First-principles data

With LDA, we obtain for Hg substituting for Li in MgLi3 (Pm-3m) (1 in 24) a D(E) averaged from about 0.4 eV below to about 0.4 eV above EF of 0.403 states/eV per atom.